Calculated properties

formula & space group & system & functional & remark & result \\
\hline
amorphous In-Ga-Zn oxide (In:Ga:Zn = 1:2:1) & - & O atom (bonded to 2 Ga and 1 Zn; 3.79 Å from the defect) at an O vacancy (charge +2; the missing O was bonded to 1 In, 1 Ga and 1 Zn; nearest metals Zn at 2.5 Å, In at 2.8 Å, Ga at 2.9 Å, Ga at 3.2 Å and Zn at 3.3 Å) & DFT (r2SCAN) & not checked against measurements; a learned potential made the glass; without the cell's charged background, about 0.2 eV higher per unit of positive charge; with the core hole its sign may differ & initial-state O 1s binding-energy shift (relative to its element's mean in the defect-free film) 0.02 eV; initial-state O 1s binding-energy shift (relative to the same atom without the defect) -0.09 eV \\
otherwise clean Ge(111)-(2×2) with adatoms & - & reaction Br* + H* → HBr(g) (recombinative desorption) at an adatom and the nearest rest atom (Ge-Br and Sn-H), cell cross-section 1.66 nm² parallel to the surface & HSE06-D3(BJ)//r2SCAN+rVV10 & not checked against measurements & reaction energy (to the separated products) 1.30 eV; reaction energy (to the adsorbed products, before desorption) 0.97 eV; desorption energy of the gaseous product 0.33 eV \\
heavily beryllium-doped AlAs (F-43m, 1.4×10²¹ dopant atoms/cm³ on 6.25% of the aluminum sites) & - & neutral dopants in a periodic supercell, undoped r2SCAN lattice parameters, without SOC & LAK on r2SCAN geometries & not checked against measurements & Fermi level below the valence band edge (undoped host with as many holes in rigid bands) 0.231 eV; density of states at the Fermi level (undoped host with as many holes in rigid bands) 8.9e+21 per eV per cm³ \\
bixbyite O3Y2 & - & Al dopant on an Y site complexed with an Al dopant on an Y site, charge 0, C1 symmetry, local vibrational mode: the 3rd highest of 3, mostly of atoms other than the defect's Al and Al & RPBE at r2SCAN's lattice & its lab check passed, but had no case like this; the structure may be metastable in r2SCAN; may lie within the host's longitudinal optical band & harmonic wavenumber 619 cm-1 \\
cubic NZr & Fm-3m & Os diffusion via vacancies, at a N lattice site with a paired N vacancy, rich limits bounded by the pure elements or by spontaneously forming vacancies, no competing compounds included & PBEsol on r2SCAN geometries & the same calculation in r2SCAN missed its lab check; diffusion in real samples may be far faster & activation energy of diffusion with equilibrium vacancies (Zr-rich) 3.13 eV; activation energy of diffusion with equilibrium vacancies (N-rich) 6.11 eV \\
W_Si at the coincidence-site interface between C54 TiSi2(001) and 3C-SiC(111) terminated by Si & - & one solute atom per 0.59 nm², matched at 3:7 surface cells, rotated by 10.7°, SiC strained by 1.6% and 1%, with a the shortest axis and c the longest & DFT (r2SCAN) & not checked against measurements; an idealized interface, with no sites tried inside the SiC & segregation energy from a substitutional site in bulk TiSi2 (negative if bound) (most stable site) -2.73 eV \\
Pb-doped InGaZnO4 (R3m, 11.1% of Zn sites substituted, 1.4×10²¹ cm⁻³) & - & periodically doped crystal, Ga and Zn segregated by layer, neutral dopants, cell held at the pristine r2SCAN size and shape, no spin-orbit interaction & HSE06 on r2SCAN geometries & not checked against measurements; the conduction band edge is ill-defined & shift on doping of the lowest level into which the conduction band edge splits -1.597 eV; spectral weight of the lowest level into which the conduction band edge splits 33 %; shift on doping of the second-lowest level into which the conduction band edge splits 0.499 eV; spectral weight of the second-lowest level into which the conduction band edge splits 66 % \\
Ru(0001) with one fcc-bound H atom per top-layer Ru atom & - & C atom (in C12H31MoN4, which has no bond to the surface; bonded to N and 3 C; one of 2 alike) of reacted Mo(NtBu)2(NMe2)2 (turned into C12H31MoN4 (with H from the slab, with no bond to the surface)), adsorbate coverage of 0.63 per nm² & r2SCAN ΔSCF on r2SCAN+rVV10 geometries & its lab check passed, but had no case like this; other products may be lower; the hole is probably overscreened in this small cell; a charge-transfer final state, so the main line may lie higher & core-level C 1s binding energy (from the Fermi level, calibrated to one measured line) 286.73 eV \\